DFT results

When Cd<sub>3</sub>S<sub>2</sub>Se in C2, no. 5 is calculated with rVV10, the highest zone-centre vibration of the computed cell is 277.3 cm⁻¹.